Formula & Symmetry & System & Theory & Remark & Mass-weighted displacement ΔQ between the charge states (0/-1) [amu^½ Å] & Largest displacement of an atom between the charge states (0/-1) [Å] \\
\hline
wurtzite AlN & P63mc & Zn on Al's site next to a vacancy of Al, net spin 2 μB at charge 0 and 3 μB at charge -1 & HISS & the spin is unsure; may be a broken-symmetry spin state & 1.26 & 0.14 \\